First-principles data

formula; symmetry; case; method; surface energy [J/m2]
Hf₂ZrCN₂(001) slab; I4/mmm; thickness t = 20.8 Å; MACE-MPA-0 (machine-learned potential); 1.4